| Formula | Symmetry | System | Theory | Result |
|---|---|---|---|---|
| Ta₂AlC | P6₃/mmc, no. 194 | hydrogen interstitial, most stable position, H coordination: 3 Al + 2 Ta | r²SCAN | shortest H-Al distance 2.01 Å; shortest H-Ta distance 2.17 Å; distance of H from the nearest ideal Al site 1.78 Å |
| CuAl₂ | I4/mcm, no. 140 | interstitial hydrogen diffusion, at the highest-energy transition state for diffusion along [001], H coordinated by 4 Al | r²SCAN | shortest H-Al distance 1.91 Å; distance of H from the nearest ideal Al site 1.81 Å; length of H's hop 1.63 Å |
| V₂AlC | P6₃/mmc, no. 194 | hydrogen interstitial, another low-energy site, H with 1 Al and 3 V neighbors, 1.53 Å from the nearest ideal Al lattice position | r²SCAN | shortest H-Al distance 1.68 Å; shortest H-V distance 1.80 Å |
| Ti₂AlN | P6₃/mmc, no. 194 | hydrogen interstitial, site of lowest ZPE-uncorrected energy, 1 Al and 3 Ti around H | r²SCAN | shortest H-Al distance 1.70 Å; shortest H-Ti distance 1.87 Å; distance of H from the nearest ideal Al site 1.55 Å |
| Ni₂Al₃ | P-3m1, no. 164 | V_Ni–H complex, H coordinated by 2 Al | r²SCAN | shortest H-Al distance 1.71 Å; distance of H from the nearest ideal Ni site (a vacated one) 1.01 Å |
| interstitial H at the Σ3 (112)[1-10] symmetric tilt grain boundary in L12 Al3Sc | - | 0.61 solutes per nm² of boundary | r²SCAN | shortest H-Al distance 1.86 Å; shortest H-Sc distance 1.95 Å; Bader charge of the H solute -0.89 e; expansion normal to the boundary, relative to the clean one 0.02 Å |
| Al | Fm-3m | Cu-H pair (Cu on Al's site and interstitial H), 108-site supercell, 3.27 Å apart, sharing 2 host neighbours, H beside 4 Al | r²SCAN | shortest H-Al distance 1.84 Å |
| ScAl | Pm-3m, no. 221 | hydrogen interstitial, most stable position, H coordination: 2 Al + 4 Sc | r²SCAN | shortest H-Al distance 1.95 Å; shortest H-Sc distance 2.31 Å; distance of H from the nearest ideal Al site 1.69 Å |
| TiAl₃ | I4/mmm, no. 139 | hydrogen interstitial, another low-energy site, H with 3 Al and 2 Ti neighbors, 1.72 Å from the nearest ideal Al lattice position | r²SCAN | shortest H-Al distance 1.86 Å; shortest H-Ti distance 1.93 Å |